First-principles data

Calculations on Ti4CN3 (space group P2/m) with PBEsol yield a Debye temperature ΘD from the average sound velocity of 855.4 K.

Calculations on MgCd3Te3Se (space group R3m) with PBEsol yield a Debye temperature ΘD from the average sound velocity of 169.3 K.

With PBEsol, we obtain for CsRbS (space group P4_2/mmc) a Debye temperature ΘD from the average sound velocity of 133.6 K.

Calculations on HfRhPtZn (space group I-4m2) with HSE06 yield a Debye temperature ΘD from the average sound velocity of 313.7 K.

With PBEsol, we obtain for Mg2BeZnSe4 (space group I-42m) a Debye temperature ΘD from the average sound velocity of 281.2 K.

Calculations on K2AlH5 (space group P4/mmm) with PBEsol yield a Debye temperature ΘD from the average sound velocity of 430.1 K.

With PBEsol, we obtain for InAlWO6 (space group P-31c) a Debye temperature ΘD from the average sound velocity of 511.6 K.

With PBEsol, we obtain for In5GaP5Sb (space group Pmm2) a Debye temperature ΘD from the average sound velocity of 277.3 K.

With PET-MAD-S 1.6 (machine-learned potential), we obtain for Sr2Ca4TeS5 (space group C2) a Debye temperature ΘD from the average sound velocity of 361.0 K.

Calculations on In5PAsSb3 (space group Imm2) with PBEsol yield a Debye temperature ΘD from the average sound velocity of 213.9 K.

Calculations on CaCdCu4O6 (space group Pmm2) with r²SCAN yield a Debye temperature ΘD from the average sound velocity of 334.4 K.

With PBEsol, we obtain for SrFe2O6 (space group P-31m) (remark: not the ground state) a Debye temperature ΘD from the average sound velocity of 472.6 K.

With PBEsol, we obtain for Zn5Se3Te2 (space group R3m) a Debye temperature ΘD from the average sound velocity of 250.0 K.

With PBEsol, we obtain for NbGe2 (space group I4/mmm) a Debye temperature ΘD from the average sound velocity of 505.6 K.

With PET-OMAD-S (machine-learned potential), we obtain for Rh4IrPtCu6 (space group Cm) a Debye temperature ΘD from the average sound velocity of 368.3 K.

With PBEsol, we obtain for PtZn2Al (space group Pmmn) a Debye temperature ΘD from the average sound velocity of 291.9 K.

Calculations on YIr (space group P6_3/mmc) with HSE03 (remark: doubtful: it relaxed to a cell whose proportions differ from the given one's by over 8%) yield a Debye temperature ΘD from the average sound velocity of 217.9 K.

With PET-MAD-S 1.6 (machine-learned potential), we obtain for In3GaP2Sb2 (space group Pmm2) a Debye temperature ΘD from the average sound velocity of 245.7 K.

Calculations on Mg3NiSc4 (space group Im-3m) with PET-OMAD-S (machine-learned potential) yield a Debye temperature ΘD from the average sound velocity of 390.4 K.

Calculations on Ge2SnTeS3 (space group Cm) with r²SCAN (remark: doubtful: it relaxed to a cell whose proportions differ from the given one's by over 8%) yield a Debye temperature ΘD from the average sound velocity of 182.7 K.

Calculations on MoAs2 (space group C2/m) with r²SCAN yield a Debye temperature ΘD from the average sound velocity of 443.3 K.

With PBEsol, we obtain for RuPdGa2 (space group Fm-3m) a Debye temperature ΘD from the average sound velocity of 332.0 K.

With PET-OMAD-S (machine-learned potential), we obtain for InAl3P2Sb2 (space group Cmm2) a Debye temperature ΘD from the average sound velocity of 300.4 K.

Calculations on Hf2ZrVN4 (space group Pmm2) with PBEsol yield a Debye temperature ΘD from the average sound velocity of 557.6 K.

Calculations on NiCuAl2 (space group P4/mmm) with BEEF-vdW yield a Debye temperature ΘD from the average sound velocity of 462.8 K.

Calculations on YRuSi (space group P-6m2) with PBEsol yield a Debye temperature ΘD from the average sound velocity of 261.0 K.

With PBEsol, we obtain for Sc2AuAg (space group P4/mmm) a Debye temperature ΘD from the average sound velocity of 264.4 K.

With PBEsol, we obtain for Sc2InSb (space group R-3m) a Debye temperature ΘD from the average sound velocity of 238.1 K.

Calculations on LaCu2Si (space group R-3m) with HSE06 yield a Debye temperature ΘD from the average sound velocity of 315.8 K.

With PBEsol, we obtain for LuInB2O6 (space group R-3) a Debye temperature ΘD from the average sound velocity of 500.6 K.

With PBEsol, we obtain for Pb4CdTe5 (space group R-3m) a Debye temperature ΘD from the average sound velocity of 162.9 K.

Calculations on CdSnBr6 (space group R-3) with HSE06 yield a Debye temperature ΘD from the average sound velocity of 160.1 K.